* YSc3O8 (Cm): r²SCAN (remark: without LO-TO splitting) maximum zone-center phonon frequency (no LO-TO splitting) 951 1/cm